Simulation summary

ωB97X-D3(BJ) predicts that gaseous FeOCl (name: chlorooxoiron) (remark: a ground state's spin is unsure) has an interatomic distance d(Fe-O) of 1.632 Å, an interatomic distance d(Fe-Cl) of 2.166 Å and an angle Cl-Fe-O of 180 deg.
PBE0-D3(BJ) gives gaseous Fe(dmamp)2 (dmamp: 1-dimethylamino-2-methyl-2-propoxo) (remark: a ground state's spin is unsure) a distance from the central Fe to the ligand O atom of 1.871 Å, a distance from the central Fe to the ligand N atom of 2.221 Å, a q(Fe) of the central atom, IAO of 1.24 e and a Bader charge of the central Fe atom of 1.32 e.
ωB97X-D3(BJ) predicts that gaseous FeO2⁻ (sextet, anion of: iron dioxide) (remark: a ground state's spin is unsure) has a Fe–O distance (center to ligand) of 1.695 Å and an O-Fe-O bond angle of 157 deg.
PBE0-D3(BJ) gives gaseous Fe(hfac)2 (hfac: hexafluoroacetylacetonato) a distance from the central Fe to the ligand O atom of 1.951 Å, a q(Fe) of the central atom, IAO of 1.43 e and a Bader charge of the central Fe atom of 1.54 e.
ωB97X-D3(BJ) predicts that gaseous FeOF (name: fluorooxoiron) (remark: a ground state's spin is unsure) has an interatomic distance d(Fe-O) of 1.631 Å, an interatomic distance d(Fe-F) of 1.797 Å and an angle F-Fe-O of 176 deg.